With HISS, we obtain for a V_Si center in low quartz (silicon(IV) oxide) (net spin 1 μB at charge -3 and 0 μB at charge -4, in a metastable form at charge -4) (remark: an unsure charge correction; one vibration describes it poorly; the carrier changes its orbital on the way; such barriers missed their lab check, and real ones can be far lower) a classical electron capture barrier at charge -3 from the configuration coordinate diagram of 0.39 eV.
Calculations on a Mn_Hf center in m-hafnium(IV) oxide (net spin 5 μB at charge +2 and 4 μB at charge +1) with DFT-HSE06 (remark: the spin is unsure; the host also self-traps holes; such barriers missed their lab check, and real ones can be far lower) yield a ΔE_b for hole capture, q = +1 (classical, from potential energy curves along the configuration coordinate) of 0.13 eV.
With DFT-HSE06, we obtain for Ca_Ga–V_N in GaN (gallium mononitride) (net spin 1 μB at charge +1 and 0 μB at charge 0) (remark: from an extrapolated curve; such barriers missed their lab check, and real ones can be far lower) a ΔE_b for hole capture, q = 0 (classical, from potential energy curves along the configuration coordinate) of 0.00 eV.
With DFT-r2SCAN, we obtain for Re on Si's site in beta-Si3N4 [P63/m] (net spin 0 μB at charge -3 and 1 μB at charge -4) (remark: one charge is never the lowest (negative U); an unsure charge correction; such barriers missed their lab check, and real ones can be far lower) a classical electron capture barrier at charge -3 from the configuration coordinate diagram of 0.24 eV and a ΔE_b for e⁻ capture (Marcus), initial charge state -3 of 0.15 eV.
Calculations on a Nᵢ center in 4H-carborundum (net spin 1 μB at charge 0 and 0 μB at charge -1, in a metastable form at charge -1) with DFT-r2SCAN (remark: such barriers missed their lab check, and real ones can be far lower) yield a classical electron capture barrier at charge 0 from the configuration coordinate diagram of 0.01 eV, a ΔE_b for e⁻ capture (Marcus), initial charge state 0 of 0.02 eV and an activation barrier for capture of a hole at charge -1, Marcus model of 0.41 eV.
With HISS, we obtain for a Hf_Al center in corundum (aluminum(III) oxide) (net spin 0 μB at charge +1 and 1 μB at charge 0) (remark: such barriers missed their lab check, and real ones can be far lower) a classical electron capture barrier at charge +1 from the configuration coordinate diagram of 0.16 eV and a ΔE_b for e⁻ capture (Marcus), initial charge state +1 of 0.16 eV.
Calculations on Au_Si–Hᵢ in Si (elemental silicon) (net spin 1 μB at charge -1 and 0 μB at charge -2) with DFT-HSE06 (remark: the carrier changes its orbital on the way; from an extrapolated curve; such barriers missed their lab check, and real ones can be far lower) yield a ΔE_b for hole capture, q = -2 (classical, from potential energy curves along the configuration coordinate) of 2.05 eV.
Calculations on an As_O center in monoclinic gallium sesquioxide (on the O site with 3 Ga neighbours at a mean 1.87 Å, net spin 1 μB at charge +2 and 0 μB at charge +1, in a metastable form at charge +2) with HISS (remark: one charge is never the lowest (negative U); from an extrapolated curve; such barriers missed their lab check, and real ones can be far lower) yield a classical electron capture barrier at charge +2 from the configuration coordinate diagram of 0.78 eV.
With DD-r2SCAN, we obtain for Rh on Ga's site in InGaZnO4 [P2/m] (with its cations ordered, net spin 1 μB at charge +1 and 2 μB at charge 0) (remark: from an extrapolated curve; such barriers missed their lab check, and real ones can be far lower) a ΔE_b for hole capture, q = 0 (classical, from potential energy curves along the configuration coordinate) of 0.13 eV.